Calculated properties

With HSE06, we obtain for CrSi2-type NbGe2 a near-Fermi-level density of states (DOS, window half-width ≈ 0.4 eV) of 0.288 states/eV per atom.
With HSE06, we obtain for CsRbV2N4 (#216) a Voigt–Reuss–Hill shear modulus of 48.40 GPa, a Hill Young's modulus EH of 128.0 GPa, a highest zone-center phonon frequency of the computed cell of 1092 cm⁻¹, a ν_VRH of 0.323, an aggregate compressional wave velocity VP of 6.437 km s⁻¹ and a speed of sound (shear waves, polycrystal) of 3.293 km s⁻¹.
With r2SCAN, we obtain for a neutral Ti vacancy (14-fold site) in Ti3W (Cmcm) (32-atom cell, W-rich) a formation enthalpy of 2.03 eV.
Calculations on the (0001) surface of Pu2TaRh9 (P-3m1) (6.8 Å film) with r²SCAN+D3(BJ)-ATM yield a work function φ of 3.95 eV.
Calculations on Mg5Pd4Sn (#123) with r2SCAN yield a lattice parameter a of 3.126 angstrom and a c-axis length of 17.70 angstrom.
Calculations on the (010) surface plane of BaGaTaO5 (#15) (9.4 Å film) with HSE06 yield an ionization potential of 5.94 eV.
With r2SCAN, we obtain for a neutral Sc-on-Al antisite defect (Sc(Al)) (site 1 of 2) in Sc4AgAl3 (#47) (32-atom cell) a near-Fermi-level density of states (DOS, window half-width ≈ 0.4 eV) of 0.750 states/eV per atom.
Calculations on Sr2PdGa10 (I4/mmm) with vdW-DF2 (remark: doubtful) yield a near-Fermi-level density of states (DOS, window half-width ≈ 0.4 eV) of 0.271 states/eV per atom.